Computed values

DFT (r2SCAN) predicts that an O atom (bonded to 3 In and 1 Zn; 3.09 Å from the defect) at an O vacancy holding two H (charge 0; as two H on metals; the missing O was bonded to 1 In, 1 Ga and 1 Zn; nearest metals Ga at 2.0 Å, Zn at 2.2 Å, In at 2.2 Å, Ga at 3.0 Å and Zn at 3.7 Å) in amorphous InGaZnO4 of low density (4.75 g/cm³) (remark: not checked against measurements; a learned potential made the glass; with the core hole its sign may differ) has a ΔE$_B$(O 1s, initial state) with respect to the pristine-film O average of -0.02 eV and a defect-induced initial-state shift in the O 1s binding energy of the same atom of -0.01 eV.